Computed values

formula  system  theory  remark  result
bond-breaking step NH$_3$* → NH$_2$* + H* on chlorine-precovered rhodium (211), 5.6 Cl nm⁻²  1.07 nm² cell  RPBE//rev-vdW-DF2  not checked against measurements  ΔE$_r$ (each adsorbed species calculated separately) 0.82 eV
a-Zr$_2$Al$_2$O$_7$  reaction Zr-O + HBr → Zr-Br + H-O of one molecule with one Zr-O bond, at one 2.11 Å bond picked as typical, with the attacked Zr bonded to 7 O, and the leaving O to 1 Al and 2 Zr at angles of 107° and 115° to the bond  rev-vdW-DF2 on r2SCAN+rVV10 geometries  the same calculation in r2SCAN+rVV10 missed its lab check on reaction energies; a learned potential made the glass; other bonds change too; the search is unsure in glasses with a metal; the molecule falls apart with no barrier; the attacked bond doesn't fully break  energy of the product minus that of the free molecule plus the empty glass 3.03 eV
splitting of chemisorbed CH$_2$CH into adsorbed CH$_2$C and a hydrogen adatom on Al-terminated Ni$_2$Al$_3$(10$\bar{1}$1)  -  rev-vdW-DF2  not checked against measurements  ΔE$_r$ (each adsorbed species calculated separately) -0.27 eV
Ir(CH$_2$CHCH$_2$)$_2$* dissociation to Ir(CH$_2$CHCH$_2$)(CH$_2$CHCH)* + H* at the (100) surface of iridium  -  optB88-vdW//rev-vdW-DF2  this method puts whole depositions too far uphill  ΔE$_r$ (each adsorbed species calculated separately) -0.35 eV
SiI$_2$CH$_2$CHCH$_2$(a) → CH$_2$CHCH$_2$(a) + SiI$_2$(a), CoSi$_2$(110), Co/Si termination  -  optB88-vdW//rev-vdW-DF2  not checked against measurements; an adsorbate has partly split  ΔE$_r$ (each adsorbed species calculated separately) 0.52 eV
reaction HCOOH* → HCO* + OH* on Ru(0001) precovered with 2.9 tmm per nm²  1.02 nm² cell, tmm: trimethylenemethane  optB88-vdW//rev-vdW-DF2  not checked against measurements; an adsorbed state may be short-lived  ΔE$_r$ (each adsorbed species calculated separately) -0.27 eV
chlorinated ($\bar{1}$11) facet of m-HfO$_2$ carrying 9.2 Cl per square nanometre  ligand transfer Cl* + Htfac → tfac* + HCl (tfac = trifluoroacetylacetonate), which hands tfac to a top Hf atom (originally bonded to 4 O and 3 Cl), 1.31 nm² cell  r2SCAN+rVV10  not checked against measurements; a far lower form of the product probably exists; includes the strain of a crowded layer  net reaction energy including product desorption, relative to the separated reactants 0.36 eV; E(adsorbed products) − E(separated reactants) 0.17 eV; desorption energy of the product molecule 0.20 eV
Si0.5Ge0.5(100)-(2×1), with one Cl on each dimer atom  etch step (*Ge)GeCl3 + H(g) → *Ge• + GeHCl3(g) (H• breaking the last Ge-Ge back bond; once the site has reacted with 2 Cl2), at a site with one Ge that starts bonded to Cl at 2.17, Cl at 2.17, Cl at 2.19 and Ge at 2.57 Å, whose 2.57 Å bond breaks, 1.22 nm² cell  HSE06-D3(BJ)//r2SCAN+rVV10  not checked against measurements; includes the strain of a crowded layer; may include the relief of strain in an etched pit; one random arrangement of the alloy  energy of the separated products relative to the separated reactants -2.72 eV; final-state energy relative to the separated reactants (products still adsorbed) -3.15 eV; desorption energy E$_{des}$ of the volatile product 0.42 eV
the reaction CNH* → CN* + H* on Si-terminated HfSi(210) (axes b < c < a)  -  optB88-vdW//rev-vdW-DF2  not checked against measurements  ΔE$_r$ (each adsorbed species calculated separately) -0.01 eV
clean AlN(10$\bar{1}$0)  etch step *AlBr + HBr(g) → *AlBr-Br + H (on 1 N), where Br is shared with Al (HBr splitting its H-Br bond; once the site has reacted with 1 HBr), 0.93 nm² cell  r2SCAN+rVV10  not checked against measurements; other bonds change too; the product isn't quite the equation's  ΔE (separated reactants → product) -3.08 eV
elementary step Al(C$_2$H$_5$)Br* → Al(C$_2$H$_5$)* + Br* on D0₂₃-type ZrAl$_3$(110) with Al termination  -  RPBE//rev-vdW-DF2  this method puts whole depositions too far uphill  ΔE$_r$ (each adsorbed species calculated separately) -0.17 eV
a-GeO$_2$  reaction Ge-O + CH3OH → Ge-OCH3 + H-O of one molecule with one Ge-O bond, at one 1.77 Å bond picked for a low transition state, with the attacked Ge bonded to 4 O, and the leaving O to 2 Ge at an angle of 124° to the bond  rev-vdW-DF2 on r2SCAN+rVV10 geometries  the same calculation in r2SCAN+rVV10 missed its lab check on reaction energies; a learned potential made the glass  energy of the product minus that of the free molecule plus the empty glass -0.60 eV